DFT results

- tetragonal LaZnSi (No. 109), neutral H at an interstitial site, 30-atom cell, chemical potentials of the pure elements: PET-OMat-S (machine-learned potential) formation enthalpy -0.73 eV
- orthorhombic VWGeSi3 (No. 38), neutral missing Ge atom, 36-atom cell, chemical potentials of the pure elements: PBEsol formation enthalpy 2.51 eV
- rhombohedral Y2SbTe (No. 166), neutral Te-on-Sb antisite, 28-atom cell, chemical potentials of the pure elements: LDA (remark: doubtful: it includes the strain energy of another functional's geometry) formation enthalpy -0.30 eV
- orthorhombic ordered PbSe0.5Te0.5 (No. 59), neutral Te-on-Se antisite, 32-atom cell, chemical potentials of the pure elements: PET-MAD-S 1.6 (machine-learned potential) formation enthalpy 0.39 eV
- rhombohedral ordered AlP0.5Sb0.5 (No. 160), neutral Al-on-Sb antisite (site 1 of 2), 72-atom cell, chemical potentials of the pure elements: r²SCAN+D3(BJ) (remark: doubtful: it includes the strain energy of another functional's geometry) formation enthalpy 2.29 eV
- tetragonal Co2NiCuAl4 (No. 123), neutral missing Ni atom, 32-atom cell, chemical potentials of the pure elements: r²SCAN formation enthalpy 1.46 eV
- PdGeTe (P213), neutral Pd vacancy, 24-atom cell, from the pure elements: r²SCAN formation enthalpy 2.10 eV
- triclinic HfCu8In3 (No. 1), neutral missing In atom (next to 12 Cu, 3 Hf and 1 In), 36-atom cell, chemical potentials of the pure elements: r²SCAN formation enthalpy 1.32 eV
- triclinic H4MnPO5F (No. 2), neutral missing O atom (site 5 of 5), 24-atom cell, chemical potentials of the pure elements: vdW-DF (remark: doubtful: it includes the strain energy of another functional's geometry) formation enthalpy 3.76 eV
- tetragonal YGa6Al (No. 123), neutral missing Al atom, 64-atom cell, chemical potentials of the pure elements: HSE06 (remark: doubtful: it includes the strain energy of another functional's geometry) formation enthalpy 0.15 eV
- orthorhombic NbWRuCo5 (No. 25), neutral W-on-Ru antisite, 32-atom cell, chemical potentials of the pure elements: TM (remark: doubtful: it includes the strain energy of another functional's geometry) formation enthalpy 0.85 eV
- RbNiC2N2Cl (I4/mmm), neutral Cl-on-N antisite, 28-atom cell, from the pure elements: HSE06 formation enthalpy 5.74 eV
- ScTi2PtN (I4/mcm), neutral Ti vacancy, 30-atom cell, from the pure elements: PET-OMAD-S (machine-learned potential) formation enthalpy 3.35 eV
- monoclinic In3AlP2As2 (No. 5), neutral missing As atom, 32-atom cell, chemical potentials of the pure elements: PBEsol formation enthalpy 2.61 eV
- triclinic Hf4S3Se3Te2 (No. 1), neutral Se-on-S antisite (site 1 of 3), 24-atom cell, chemical potentials of the pure elements: HSE06+D3(BJ) (remark: doubtful: it includes the strain energy of another functional's geometry) formation enthalpy 0.42 eV
- rhombohedral ordered Si0.5Ge0.5 (No. 160), neutral Ge-on-Si antisite (site 5 of 8), supercell of 48 atoms, under silicon-rich conditions: HSE06 (remark: doubtful: it includes the strain energy of another functional's geometry) formation enthalpy -0.05 eV
- monoclinic Ga4Al2PAs5 (No. 6), neutral missing Al atom (site 1 of 2), 24-atom cell, chemical potentials of the pure elements: PET-OMat-S+D3(BJ) (machine-learned potential) formation enthalpy 3.50 eV
- monoclinic Pd3Au4Cu (No. 12), neutral missing Au atom (next to 4 Au, 3 Cu and 5 Pd), 32-atom cell, chemical potentials of the pure elements: MACE-MPA-0 (machine-learned potential) formation enthalpy 1.20 eV
- trigonal SrFeCr2O8 (No. 164), neutral missing O atom (1-fold site), 36-atom cell, chemical potentials of the pure elements: r²SCAN (remark: doubtful: the run may have ended in a false, metastable or unconverged electronic or spin state) formation enthalpy 3.39 eV
- hexagonal Mo3VS6Se2 (No. 187), neutral Mo-on-S antisite (site 2 of 3), 36-atom cell, chemical potentials of the pure elements: rVV10 formation enthalpy 4.97 eV
- Sc2CoAl3 (P63/mmc), neutral Al-on-Co antisite, 36-atom cell, from the pure elements: r²SCAN formation enthalpy 0.24 eV
- Fe3Al2Si (P63/mmc), neutral Fe vacancy, 36-atom cell, from the pure elements: LDA (remark: doubtful: it includes the strain energy of another functional's geometry) formation enthalpy 1.72 eV
- Ca3Cu4Si2 (C2/m), neutral Si interstitial, 27-atom cell, from the pure elements: HSE06 (remark: doubtful: it includes the strain energy of another functional's geometry) formation enthalpy 0.06 eV
- trigonal GaAl2N2P (No. 156), neutral missing N atom (next to 1 Al and 3 Ga), 24-atom cell, chemical potentials of the pure elements: PBEsol formation enthalpy 2.63 eV
- tetragonal Mg2FeRh4Ge (No. 123), neutral missing Ge atom, 32-atom cell, chemical potentials of the pure elements: r²SCAN formation enthalpy 3.99 eV
- triclinic Sn5Ge3Si6 (No. 1), neutral missing Si atom (next to 1 Ge and 3 Si), 28-atom cell, chemical potentials of the pure elements: PET-MAD-S 1.6 (machine-learned potential) formation enthalpy 1.96 eV
- rhombohedral Ca2LaFeO6 (No. 148), neutral Ca-on-La antisite, 40-atom cell, chemical potentials of the pure elements: optPBE-vdW (remark: not the ground state; doubtful: it includes the strain energy of another functional's geometry) formation enthalpy 2.53 eV
- trigonal Ta10Ga6C (No. 162), neutral missing Ta atom (site 2 of 3), 34-atom cell, chemical potentials of the pure elements: SevenNet-0 (machine-learned potential) formation enthalpy 0.39 eV
- CaCo3V4O12 (Im-3), neutral Co-on-V antisite, 40-atom cell, from the pure elements: PBEsol (remark: doubtful) formation enthalpy 3.36 eV
- orthorhombic CoCrP2 (No. 26), neutral O at an interstitial site, 32-atom cell, chemical potentials of the pure elements: PBEsol (remark: doubtful) formation enthalpy 1.65 eV
- hexagonal WMoIr3Co3 (No. 187), neutral missing Co atom, 24-atom cell, chemical potentials of the pure elements: PBEsol formation enthalpy 2.18 eV
- hexagonal Y3O (No. 182), neutral missing Y atom, supercell of 24 atoms, under yttrium-rich conditions: LDA (remark: doubtful: it includes the strain energy of another functional's geometry) formation enthalpy 2.32 eV